Computed values

H diffusion from a deeper to a shallower site at Si/Ti-terminated TiSi(210), axes b < c < a, the most weakly bound atom of an adsorbed layer of 10.3 H atoms/nm² (10 per cell), with the others left on the surface, from its most stable site up to 2.15 Å deep to that on the surface, no tunneling by rev-vdW-DF2 + harmonic transition-state theory (remark: not checked against measurements; the saddle leads to a state with another adatom moved) -> log₁₀[k(200 °C)/s⁻¹] 6.3, log₁₀[k(300 °C)/s⁻¹] 7.5, log₁₀[k(400 °C)/s⁻¹] 8.4
outward diffusion of F at the Si/Ti-terminated Ti5Si3(0001) surface, the most weakly bound atom of an adsorbed layer of 4.2 F atoms/nm² (2 per cell), with the others left on the surface, from its most stable site 2.15 to 4.3 Å deep to that up to 2.15 Å deep by rev-vdW-DF2 + harmonic transition-state theory (remark: not checked against measurements) -> log₁₀[k(200 °C)/s⁻¹] -11.0, log₁₀[k(300 °C)/s⁻¹] -6.9, log₁₀[k(400 °C)/s⁻¹] -4.0
non-crystalline HfSiO4, reaction Hf-O + CH3OH → Hf-OCH3 + H-O of one molecule with one Hf-O bond, at one 2.19 Å bond picked as typical, with the attacked Hf bonded to 7 O, and the leaving O to 1 Si and 2 Hf at angles of 87° and 136° to the bond by transition-state theory on r2SCAN+rVV10 (remark: not checked against measurements; a learned potential made the glass; other bonds change too; may be several orders of magnitude too high; the search is unsure in glasses with a metal; includes the molecule's move from another atom, where it may react more easily; the attacked bond doesn't fully break; no tunnelling or back reaction) -> log₁₀ of the elementary-step rate constant in s⁻¹ once the molecule has reached the bond, at 25 °C -36.0
non-crystalline MgSiO3, reaction Si-O + H2 → Si-H + H-O of one molecule with one Si-O bond, at one 1.68 Å bond picked as typical, with the attacked Si bonded to 4 O, and the leaving O to 2 Si and 1 Mg at angles of 90° and 154° to the bond by transition-state theory on r2SCAN+rVV10 (remark: not checked against measurements; a learned potential made the glass; the search is unsure in glasses with a metal; no tunnelling or back reaction) -> log₁₀ of the elementary-step rate constant in s⁻¹ once the molecule has reached the bond, at 400 °C -7.4, log10(r/s⁻¹) for the per-bond rate r at 400 °C and an equilibrium gas pressure of 1 bar -12.6, log₁₀ of the elementary-step rate constant in s⁻¹ once the molecule has reached the bond, at 900 °C 0.6, log10(r/s⁻¹) for the per-bond rate r at 900 °C and an equilibrium gas pressure of 1 bar -4.4
inward diffusion of H at hexagonal MoSi2(10-11) terminated by Si, the most weakly bound atom of an adsorbed layer of 9.8 H atoms/nm² (7 per cell), with the others left on the surface, from its most stable site up to 2.15 Å deep to that 2.15 to 4.3 Å deep, no tunneling by r2SCAN+rVV10 + harmonic transition-state theory on rescaled rev-vdW-DF2 geometries and vibrations (remark: not checked against measurements) -> log₁₀[k(200 °C)/s⁻¹] 7.0, log₁₀[k(300 °C)/s⁻¹] 8.1, log₁₀[k(400 °C)/s⁻¹] 8.8
non-crystalline Al3O3N, reaction Al-O + NH3 → Al-NH2 + H-O of one molecule with one Al-O bond, at one 1.86 Å bond picked as typical, with the attacked Al bonded to 5 O and 1 N, and the leaving O to 3 Al at angles of 129° and 140° to the bond by transition-state theory on r2SCAN+rVV10 (remark: not checked against measurements; a learned potential made the glass; other bonds change too; may be several orders of magnitude too high; the search is unsure in glasses with a metal; rough, as the saddle's unstable mode wasn't resolved; no tunnelling or back reaction) -> log₁₀ of the elementary-step rate constant in s⁻¹ once the molecule has reached the bond, at 25 °C -8.0
amorphous Zr2Al2O7, reaction Al-O + H2 → Al-H + H-O of one molecule with one Al-O bond, at one 1.83 Å bond picked as typical, with the attacked Al bonded to 5 O, and the leaving O to 2 Al and 1 Zr at angles of 105° and 152° to the bond by transition-state theory on r2SCAN+rVV10 (remark: not checked against measurements; a learned potential made the glass; other bonds change too; the search is unsure in glasses with a metal; no tunnelling or back reaction) -> log₁₀ of the elementary-step rate constant in s⁻¹ once the molecule has reached the bond, at 400 °C 1.5, log10(r/s⁻¹) for the per-bond rate r at 400 °C and an equilibrium gas pressure of 1 bar -9.7, log₁₀ of the elementary-step rate constant in s⁻¹ once the molecule has reached the bond, at 900 °C 5.9, log10(r/s⁻¹) for the per-bond rate r at 900 °C and an equilibrium gas pressure of 1 bar -2.9
non-crystalline Ga2O3, reaction Ga-O + HF → Ga-F + H-O of one molecule with one Ga-O bond, at one 1.84 Å bond picked for a low transition state, with the attacked Ga bonded to 4 O, and the leaving O to 3 Ga at angles of 94° and 118° to the bond by transition-state theory on r2SCAN+rVV10 (remark: not checked against measurements; a learned potential made the glass; may be several orders of magnitude too high; the search is unsure in glasses with a metal; the attacked bond doesn't fully break; no tunnelling or back reaction) -> log₁₀ of the elementary-step rate constant in s⁻¹ once the molecule has reached the bond, at 25 °C 11.2, log10(r/s⁻¹) for the per-bond rate r at 25 °C and an equilibrium gas pressure of 1 bar 11.2